Simulation summary

In2Se3-tet on WSi2N4; r2SCAN+rVV10 with HSE06 band edges (remark: this method failed a lab check: barrier for holes); valence band lineup (bottom layer measured from the top layer): -0.211 eV